Relaxed structures from a DFT study of CH3C(CH2)CH3 adsorbed on Al-terminated D023-ZrAl3(110)

They can include metastable forms and reference structures, such as a clean host or a free molecule. Learned potentials proposed many of the starting structures, and made any amorphous part.

A slab (Al66C4H8Zr18), relaxed in rev-vdW-DF2 with the first 48 atoms held:
96
Lattice="12.1265 0 0 -0.2084 12.1247 0 0 0 25" pbc="T T F"
Al 6.063 0 6
Al 0.993 1.01 6
Al 8.05 2.021 6
Al 2.979 3.031 6
Al 10.036 4.042 6
Al 4.966 5.052 6
Al -0.104 6.062 6
Al 6.952 7.073 6
Al 1.882 8.083 6
Al 8.938 9.094 6
Al 3.869 10.104 6
Al 10.925 11.114 6
Al 3.529 0.505 7.417
Zr 10.662 1.439 7.417
Zr 5.437 2.602 7.417
Al 0.444 3.537 7.417
Al 7.502 4.546 7.417
Zr 2.508 5.481 7.417
Zr 9.41 6.644 7.417
Al 4.416 7.579 7.417
Al 11.474 8.588 7.417
Zr 6.481 9.523 7.417
Zr 1.256 10.685 7.417
Al 8.389 11.62 7.417
Al 6.063 0 8.834
Al 0.993 1.01 8.834
Al 8.05 2.021 8.834
Al 2.979 3.031 8.834
Al 10.036 4.042 8.834
Al 4.966 5.052 8.834
Al -0.104 6.062 8.834
Al 6.952 7.073 8.834
Al 1.882 8.083 8.834
Al 8.938 9.094 8.834
Al 3.869 10.104 8.834
Al 10.925 11.114 8.834
Zr 3.451 0.581 10.25
Al 10.584 1.516 10.25
Al 5.515 2.525 10.25
Zr 0.522 3.46 10.25
Zr 7.423 4.623 10.25
Al 2.43 5.558 10.25
Al 9.488 6.567 10.25
Zr 4.495 7.502 10.25
Zr 11.396 8.665 10.25
Al 6.403 9.599 10.25
Al 1.334 10.608 10.25
Zr 8.467 11.543 10.25
Al 6.058 0.006 11.585
Al 8.051 2.021 11.585
Al 10.044 4.035 11.588
Al -0.097 6.061 11.583
Al 1.882 8.083 11.584
Al 3.864 10.107 11.581
Al 1.008 1.024 11.742
Al 2.961 3.018 11.746
Al 4.981 5.064 11.72
Al 6.944 7.062 11.717
Al 8.949 9.103 11.717
Al 10.911 11.101 11.719
Zr 10.654 1.434 13.048
Zr 2.515 5.501 13.036
Zr 9.431 6.622 13.046
Zr 6.462 9.543 13.044
Zr 1.251 10.67 13.04
Zr 5.444 2.607 13.052
Al 3.411 0.618 13.397
Al 0.556 3.432 13.377
Al 7.454 4.608 13.407
Al 4.483 7.534 13.409
Al 11.411 8.632 13.407
Al 8.44 11.556 13.408
Al 6.047 0.015 14.236
Al 8.05 2.02 14.228
Al 10.053 4.023 14.242
Al -0.08 6.041 14.236
Al 1.884 8.085 14.227
Al 3.849 10.126 14.232
Al 5.009 5.096 14.521
Al 6.953 7.073 14.52
Al 8.941 9.093 14.519
Al 10.885 11.07 14.52
Al 0.897 0.906 14.759
Al 3.094 3.135 14.772
H 3.438 0.321 16.508
C 2.216 2.774 16.54
C 1.527 1.398 16.634
H 1.47 3.585 16.634
C 2.528 0.352 17.131
H 1.892 11.46 17.148
H 11.691 2.171 17.247
H 2.939 2.915 17.371
C 0.32 1.438 17.576
H 11.946 0.456 17.651
H 2.848 0.6 18.163
H 0.641 1.724 18.598

A slab (Al66C4H8Zr18), relaxed in rev-vdW-DF2 with the first 48 atoms held:
96
Lattice="12.1265 0 0 -0.2084 12.1247 0 0 0 25" pbc="T T F"
Al 6.063 0 6
Al 0.993 1.01 6
Al 8.05 2.021 6
Al 2.979 3.031 6
Al 10.036 4.042 6
Al 4.966 5.052 6
Al -0.104 6.062 6
Al 6.952 7.073 6
Al 1.882 8.083 6
Al 8.938 9.094 6
Al 3.869 10.104 6
Al 10.925 11.114 6
Al 3.529 0.505 7.417
Zr 10.662 1.439 7.417
Zr 5.437 2.602 7.417
Al 0.444 3.537 7.417
Al 7.502 4.546 7.417
Zr 2.508 5.481 7.417
Zr 9.41 6.644 7.417
Al 4.416 7.579 7.417
Al 11.474 8.588 7.417
Zr 6.481 9.523 7.417
Zr 1.256 10.685 7.417
Al 8.389 11.62 7.417
Al 6.063 0 8.834
Al 0.993 1.01 8.834
Al 8.05 2.021 8.834
Al 2.979 3.031 8.834
Al 10.036 4.042 8.834
Al 4.966 5.052 8.834
Al -0.104 6.062 8.834
Al 6.952 7.073 8.834
Al 1.882 8.083 8.834
Al 8.938 9.094 8.834
Al 3.869 10.104 8.834
Al 10.925 11.114 8.834
Zr 3.451 0.581 10.25
Al 10.584 1.516 10.25
Al 5.515 2.525 10.25
Zr 0.522 3.46 10.25
Zr 7.423 4.623 10.25
Al 2.43 5.558 10.25
Al 9.488 6.567 10.25
Zr 4.495 7.502 10.25
Zr 11.396 8.665 10.25
Al 6.403 9.599 10.25
Al 1.334 10.608 10.25
Zr 8.467 11.543 10.25
Al 6.063 0.002 11.585
Al 8.049 2.02 11.587
Al 10.04 4.039 11.586
Al -0.102 6.062 11.586
Al 1.881 8.083 11.587
Al 3.866 10.107 11.588
Al 1.006 1.023 11.721
Al 2.967 3.019 11.715
Al 4.978 5.065 11.713
Al 6.951 7.072 11.698
Al 8.957 9.112 11.722
Al 10.912 11.101 11.722
Zr 10.652 1.445 13.048
Zr 9.427 6.634 13.043
Zr 6.471 9.539 13.045
Zr 1.263 10.675 13.048
Zr 5.441 2.603 13.057
Zr 2.504 5.486 13.052
Al 3.467 0.563 13.405
Al 0.501 3.476 13.401
Al 7.418 4.624 13.448
Al 4.49 7.502 13.436
Al 11.415 8.647 13.413
Al 8.452 11.559 13.413
Al 6.062 0.008 14.236
Al 8.053 2.024 14.231
Al 10.035 4.039 14.233
Al -0.096 6.06 14.238
Al 1.888 8.083 14.237
Al 3.866 10.104 14.237
Al 1.002 1.019 14.536
Al 2.957 3.01 14.509
Al 6.977 7.1 14.476
Al 8.955 9.107 14.544
Al 10.914 11.101 14.545
Al 4.948 5.042 14.625
H 7.605 4.127 16.816
H 5.653 2.382 16.961
H 4.986 6.518 17.011
H 3.598 5.284 17.075
C 4.674 5.472 17.067
H 7.284 5.809 17.331
C 5.562 4.489 17.384
H 4.045 2.944 17.503
C 7.028 4.757 17.517
C 5.128 3.08 17.637
H 7.367 4.488 18.532
H 5.393 2.789 18.668

A slab (Al66C4H8Zr18), relaxed in rev-vdW-DF2 with the first 48 atoms held:
96
Lattice="12.1265 0 0 -0.2084 12.1247 0 0 0 25" pbc="T T F"
Al 6.063 0 6
Al 0.993 1.01 6
Al 8.05 2.021 6
Al 2.979 3.031 6
Al 10.036 4.042 6
Al 4.966 5.052 6
Al -0.104 6.062 6
Al 6.952 7.073 6
Al 1.882 8.083 6
Al 8.938 9.094 6
Al 3.869 10.104 6
Al 10.925 11.114 6
Al 3.529 0.505 7.417
Zr 10.662 1.439 7.417
Zr 5.437 2.602 7.417
Al 0.444 3.537 7.417
Al 7.502 4.546 7.417
Zr 2.508 5.481 7.417
Zr 9.41 6.644 7.417
Al 4.416 7.579 7.417
Al 11.474 8.588 7.417
Zr 6.481 9.523 7.417
Zr 1.256 10.685 7.417
Al 8.389 11.62 7.417
Al 6.063 0 8.834
Al 0.993 1.01 8.834
Al 8.05 2.021 8.834
Al 2.979 3.031 8.834
Al 10.036 4.042 8.834
Al 4.966 5.052 8.834
Al -0.104 6.062 8.834
Al 6.952 7.073 8.834
Al 1.882 8.083 8.834
Al 8.938 9.094 8.834
Al 3.869 10.104 8.834
Al 10.925 11.114 8.834
Zr 3.451 0.581 10.25
Al 10.584 1.516 10.25
Al 5.515 2.525 10.25
Zr 0.522 3.46 10.25
Zr 7.423 4.623 10.25
Al 2.43 5.558 10.25
Al 9.488 6.567 10.25
Zr 4.495 7.502 10.25
Zr 11.396 8.665 10.25
Al 6.403 9.599 10.25
Al 1.334 10.608 10.25
Zr 8.467 11.543 10.25
Al 8.052 2.016 11.586
Al 10.036 4.042 11.587
Al 12.02 6.062 11.585
Al 1.879 8.086 11.588
Al 3.869 10.105 11.587
Al 5.855 12.123 11.586
Al 1.007 1.023 11.722
Al 2.962 3.013 11.722
Al 4.967 5.053 11.698
Al 6.939 7.061 11.713
Al 8.951 9.106 11.715
Al 10.913 11.101 11.721
Zr 10.656 1.449 13.048
Zr 5.448 2.585 13.043
Zr 2.491 5.491 13.045
Zr 1.266 10.679 13.048
Zr 9.409 6.64 13.057
Zr 6.476 9.527 13.051
Al 3.469 0.563 13.413
Al 0.506 3.476 13.413
Al 7.422 4.629 13.449
Al 4.494 7.507 13.435
Al 11.415 8.649 13.405
Al 8.451 11.564 13.401
Al 8.052 2.022 14.233
Al 10.032 4.038 14.231
Al 12.015 6.063 14.236
Al 1.883 8.086 14.237
Al 3.869 10.098 14.237
Al 5.857 12.117 14.238
Al 1.007 1.022 14.545
Al 2.966 3.014 14.544
Al 4.939 5.028 14.477
Al 8.96 9.117 14.508
Al 10.916 11.106 14.536
Al 6.962 7.092 14.625
H 7.879 4.444 16.821
H 9.624 6.398 16.957
H 5.489 7.062 17.013
C 6.534 7.375 17.067
H 6.722 8.45 17.072
H 6.198 4.766 17.339
C 7.518 6.488 17.385
C 7.251 5.022 17.522
H 9.063 8.005 17.5
C 8.928 6.923 17.634
H 7.522 4.686 18.537
H 9.221 6.658 18.664

A slab (Al66C4H8Zr18), relaxed in rev-vdW-DF2 with the first 48 atoms held:
96
Lattice="12.1265 0 0 -0.2084 12.1247 0 0 0 25" pbc="T T F"
Al 6.063 0 6
Al 0.993 1.01 6
Al 8.05 2.021 6
Al 2.979 3.031 6
Al 10.036 4.042 6
Al 4.966 5.052 6
Al -0.104 6.062 6
Al 6.952 7.073 6
Al 1.882 8.083 6
Al 8.938 9.094 6
Al 3.869 10.104 6
Al 10.925 11.114 6
Al 3.529 0.505 7.417
Zr 10.662 1.439 7.417
Zr 5.437 2.602 7.417
Al 0.444 3.537 7.417
Al 7.502 4.546 7.417
Zr 2.508 5.481 7.417
Zr 9.41 6.644 7.417
Al 4.416 7.579 7.417
Al 11.474 8.588 7.417
Zr 6.481 9.523 7.417
Zr 1.256 10.685 7.417
Al 8.389 11.62 7.417
Al 6.063 0 8.834
Al 0.993 1.01 8.834
Al 8.05 2.021 8.834
Al 2.979 3.031 8.834
Al 10.036 4.042 8.834
Al 4.966 5.052 8.834
Al -0.104 6.062 8.834
Al 6.952 7.073 8.834
Al 1.882 8.083 8.834
Al 8.938 9.094 8.834
Al 3.869 10.104 8.834
Al 10.925 11.114 8.834
Zr 3.451 0.581 10.25
Al 10.584 1.516 10.25
Al 5.515 2.525 10.25
Zr 0.522 3.46 10.25
Zr 7.423 4.623 10.25
Al 2.43 5.558 10.25
Al 9.488 6.567 10.25
Zr 4.495 7.502 10.25
Zr 11.396 8.665 10.25
Al 6.403 9.599 10.25
Al 1.334 10.608 10.25
Zr 8.467 11.543 10.25
Al 8.054 2.017 11.576
Al 10.037 4.043 11.578
Al 12.019 6.06 11.58
Al 1.891 8.082 11.572
Al 5.849 12.108 11.647
Al 1.011 1.023 11.709
Al 2.971 3.012 11.713
Al 4.98 5.073 11.72
Al 6.928 7.076 11.722
Al 8.935 9.105 11.716
Al 3.879 10.121 11.704
Al 10.896 11.102 11.712
Zr 10.679 1.455 13.038
Zr 5.454 2.601 13.046
Zr 2.494 5.47 13.043
Zr 9.406 6.633 13.042
Zr 1.22 10.665 13.021
Zr 6.477 9.558 13.115
Al 3.521 0.491 13.323
Al 8.477 11.592 13.344
Al 0.525 3.456 13.441
Al 7.435 4.611 13.404
Al 4.435 7.551 13.424
Al 11.388 8.639 13.368
Al 8.09 2.06 14.225
Al 10.041 4.044 14.227
Al 12.002 6.043 14.227
Al 1.781 8.03 14.214
Al 6.163 0.129 14.344
Al 1.049 0.983 14.529
Al 2.995 2.974 14.529
Al 4.966 5.062 14.531
Al 6.927 7.043 14.518
Al 8.993 9.107 14.517
Al 3.59 10.011 14.485
Al 10.912 11.102 14.531
H 6.375 9.803 15.415
C 5.866 10.768 15.721
C 4.474 10.404 16.256
H 3.992 0.364 16.393
H 6.571 11.115 16.517
H 4.972 8.301 16.664
C 3.848 11.575 17.009
C 4.533 9.179 17.17
H 2.829 11.337 17.356
H 3.53 8.887 17.526
H 4.453 11.827 17.904
H 5.153 9.39 18.064

A slab (Al66C4H8Zr18), relaxed in rev-vdW-DF2 with the first 48 atoms held:
96
Lattice="12.1265 0 0 -0.2084 12.1247 0 0 0 25" pbc="T T F"
Al 6.063 0 6
Al 0.993 1.01 6
Al 8.05 2.021 6
Al 2.979 3.031 6
Al 10.036 4.042 6
Al 4.966 5.052 6
Al -0.104 6.062 6
Al 6.952 7.073 6
Al 1.882 8.083 6
Al 8.938 9.094 6
Al 3.869 10.104 6
Al 10.925 11.114 6
Al 3.529 0.505 7.417
Zr 10.662 1.439 7.417
Zr 5.437 2.602 7.417
Al 0.444 3.537 7.417
Al 7.502 4.546 7.417
Zr 2.508 5.481 7.417
Zr 9.41 6.644 7.417
Al 4.416 7.579 7.417
Al 11.474 8.588 7.417
Zr 6.481 9.523 7.417
Zr 1.256 10.685 7.417
Al 8.389 11.62 7.417
Al 6.063 0 8.834
Al 0.993 1.01 8.834
Al 8.05 2.021 8.834
Al 2.979 3.031 8.834
Al 10.036 4.042 8.834
Al 4.966 5.052 8.834
Al -0.104 6.062 8.834
Al 6.952 7.073 8.834
Al 1.882 8.083 8.834
Al 8.938 9.094 8.834
Al 3.869 10.104 8.834
Al 10.925 11.114 8.834
Zr 3.451 0.581 10.25
Al 10.584 1.516 10.25
Al 5.515 2.525 10.25
Zr 0.522 3.46 10.25
Zr 7.423 4.623 10.25
Al 2.43 5.558 10.25
Al 9.488 6.567 10.25
Zr 4.495 7.502 10.25
Zr 11.396 8.665 10.25
Al 6.403 9.599 10.25
Al 1.334 10.608 10.25
Zr 8.467 11.543 10.25
Al 6.063 -0.001 11.589
Al 8.047 2.025 11.587
Al 10.035 4.044 11.587
Al -0.105 6.062 11.589
Al 1.886 8.081 11.587
Al 3.87 10.104 11.587
Al 1.011 1.028 11.723
Al 2.966 3.018 11.722
Al 4.979 5.065 11.722
Al 6.941 7.062 11.713
Al 8.952 9.107 11.715
Al 10.922 11.112 11.697
Zr 10.651 1.456 13.042
Zr 5.443 2.591 13.049
Zr 2.497 5.487 13.049
Zr 1.272 10.674 13.044
Zr 9.413 6.642 13.053
Zr 6.478 9.527 13.053
Al 3.467 0.564 13.414
Al 0.505 3.476 13.413
Al 7.441 4.6 13.404
Al 4.472 7.518 13.404
Al 11.397 8.657 13.446
Al 8.46 11.546 13.443
Al 8.048 2.019 14.237
Al 10.034 4.048 14.238
Al 12.02 6.065 14.239
Al 1.881 8.081 14.236
Al 3.875 10.102 14.239
Al 5.857 12.123 14.239
Al 1.005 1.024 14.545
Al 2.966 3.017 14.545
Al 4.971 5.058 14.537
Al 6.926 7.046 14.507
Al 10.943 11.135 14.47
Al 8.931 9.09 14.616
H 11.713 9.653 17.018
H 10.146 11.724 17.136
H 8.713 7.762 17.155
C 8.578 8.845 17.195
H 7.555 9.224 17.151
H 11.069 8.056 17.496
C 9.615 9.661 17.508
H 8.408 11.461 17.459
C 11.005 9.135 17.69
C 9.422 11.131 17.723
H 11.352 9.333 18.718
H 9.61 11.377 18.782
